Calculated properties

Q: What does DFT-r2SCAN give for CuYCa2 in P4mm?
A: The intraband plasma frequency is 2.94 eV, the root-mean-square Fermi velocity is 4.00 ×10⁵ m/s, the ρ0 × λ is 24.9 ×10⁻¹⁶ Ω m², the minimum plasma frequency is 2.84 eV, the largest intraband plasma frequency is 3.13 eV and the ρ × λ (best axis) is 22.2 ×10⁻¹⁶ Ω m².

Q: What does DFT-r2SCAN give for GaSc2YO in P4/mmm?
A: The unscreened Drude ħω_p is 3.81 eV, the lowest unscreened intraband plasma energy over electric-field directions is 3.75 eV, the lowest bulk plasmon energy is 9.16 eV, the plasmonic FOM (−Re ε/Im ε) at 633 nm is 0.08, the solar absorptance of an opaque sample is 47 % and the T_vis of a 10 nm film is 23 %.

Task: estimate the r²SCAN+rVV10 result for InLaCa2N in P4/mmm (remark: metallic, and in good metals electrons carry most of the heat).
Answer: B/G 1.55, speed of longitudinal sound waves 4.89 km/s, shear wave velocity 2.88 km/s, Debye sound velocity vD 3.19 km/s, ΘD 326 K and minimal lattice thermal conductivity (k_min) 0.70 W/(m K)

Q: What does r²SCAN+U give for LiYbFeF6 in P-1?
A: The Yb 5d PDOS per atom integrated over occupied states is 0.8, the barycentre of the filled part of the Yb 5d band referenced to the valence band edge Ev is -5.90 eV, the Yb 4f PDOS per atom integrated over occupied states is 13.2, the barycentre of the filled part of the Yb 4f band referenced to the valence band edge Ev is -1.60 eV, the Fe 3d PDOS per atom integrated over occupied states is 6.0 and the barycentre of the filled part of the Fe 3d band referenced to the valence band edge Ev is -4.56 eV.